formula & space group & system & experimental value & functional & remark & surface formation energy [J/m²] \\
\hline
Sn$_3$AuBa(100) surface & I4mm & thickness t = 10.0 Å & - & HSE06 & doubtful: it includes the strain energy of another functional's geometry & 0.5 \\
thallium nitrite(10$\bar{1}$0) surface & P3$_1$21 & thickness t = 11.1 Å & - & r2SCAN & - & 0.1 \\
LaAuCu2 & R3m & (11-20) surface, 6.4 Å film & - & MACE-MPA-0 (machine-learned potential) & - & 0.9 \\
Al$_3$B$_2$As$_5$(100) surface & I$\bar{4}$m2 & thickness t = 3.7 Å & - & PBEsol & - & 0.7 \\
plutonium oxybromide(100) surface & P4/nmm & thickness t = 8.1 Å & - & HSE06 & doubtful: it includes the strain energy of another functional's geometry & 0.5 \\
Pd$_6$Ge$_2$Sb(10$\bar{1}$0) surface & P$\bar{6}$2m & thickness t = 12.3 Å & - & HSE06 & doubtful: it includes the strain energy of another functional's geometry & 1.3 \\
TaHfGe(001) surface & P4/nmm & thickness t = 14.8 Å & - & PBEsol & - & 2.3 \\
NbZr$_4$N$_4$(100) surface & I4/m & thickness t = 14.1 Å & - & PET-MAD-S 1.6 (machine-learned potential) & - & 2.3 \\
triiron silicide(0001) surface & P6$_3$/mmc & thickness t = 6.1 Å & - & rVV10 & - & 2.1 \\
CsCl-type LaTl & Pm-3m & (110) surface, 11.1 Å film & - & LDA & doubtful: it includes the strain energy of another functional's geometry & 0.9 \\
uranium trisilicide(111) surface & Pm$\bar{3}$m & thickness t = 11.5 Å & - & PBEsol & - & 1.8 \\
CuCd$_2$P$_2$O$_8$(001) surface & P$\bar{1}$ & thickness t = 13.0 Å & - & r2SCAN+D3(BJ)-ATM & - & 0.6 \\
Nb$_2$Hf$_2$CN$_2$(100) surface & Imm2 & thickness t = 6.6 Å & - & r2SCAN & - & 1.7 \\
4H-silver(11$\bar{2}$0) surface & P6$_3$/mmc & thickness t = 8.6 Å & Ag (Fm-3m): mean surface energy 1.14 J/m² (crystal-vapor) & r2SCAN+D3(BJ) & - & 1.4 \\
Fe5Ni6Cu & Cmmm & (010) surface, 10.5 Å film & - & r2SCAN & - & 2.5 \\
SnMg$_2$SrSi(100) surface & I4mm & thickness t = 6.9 Å & - & r2SCAN & - & 0.9 \\
CsK2Au2 & Cmc21 & (100) surface, 5.1 Å film & - & r2SCAN+SOC & doubtful: it includes the strain energy of another functional's geometry & 0.2 \\
Y2Pd6Sb3 & P-62m & (10-10) surface, 6.6 Å film & - & PBEsol & - & 1.1 \\
BiMgO$_3$(11$\bar{2}$0) surface & R$\bar{3}$ & thickness t = 8.4 Å & - & HISS+SOC & doubtful: it includes the strain energy of another functional's geometry & 0.8 \\
Sn$_2$La$_4$O(100) surface & I4/mmm & thickness t = 7.2 Å & - & MACE-MPA-0 (machine-learned potential) & - & 0.7 \\
NiMgP(100) surface & P4/nmm & thickness t = 7.5 Å & - & HSE06 & doubtful: it includes the strain energy of another functional's geometry & 1.1 \\
TiSr$_2$O$_3$F$_2$(100) surface & P4/nmm & thickness t = 5.6 Å & - & r2SCAN & - & 0.9 \\
Mo$_3$WC$_4$(100) surface & Pmn2$_1$ & thickness t = 7.2 Å & - & r2SCAN+SOC & doubtful: it includes the strain energy of another functional's geometry & 3.7 \\
NbW$_2$TiO$_8$(010) surface & Cmm2 & thickness t = 3.4 Å & - & r2SCAN & - & 1.3 \\
BiZnFr(11$\bar{2}$0) surface & P$\bar{6}$m2 & thickness t = 7.0 Å & - & PBEsol & - & 0.3 \\
VNb$_2$TaN$_4$(11$\bar{2}$0) surface & P$\bar{6}$m2 & thickness t = 5.8 Å & - & r2SCAN & doubtful: it includes the strain energy of another functional's geometry & 3.0 \\
V$_2$Ti(110) surface & I4/mmm & thickness t = 10.7 Å & - & HSEsol & doubtful: it includes the strain energy of another functional's geometry & 2.5 \\
Cd$_2$Dy(11$\bar{2}$0) surface & P6/mmm & thickness t = 9.9 Å & - & MACE-MPA-0 (machine-learned potential) & - & 0.9 \\
CdCoMnSi(110) surface & P4mm & thickness t = 3.9 Å & - & LDA & doubtful: it includes the strain energy of another functional's geometry & 1.9 \\
BiInMg(110) surface & F$\bar{4}$3m & thickness t = 5.0 Å & - & PBEsol & - & 0.5 \\
Rh$_9$Sc$_2$La(100) surface & C2/m & thickness t = 12.6 Å & - & WC & doubtful: it includes the strain energy of another functional's geometry & 2.1 \\
YZnGa3 & I4mm & (100) surface, 12.5 Å film & - & N12 & doubtful: it includes the strain energy of another functional's geometry & 0.9 \\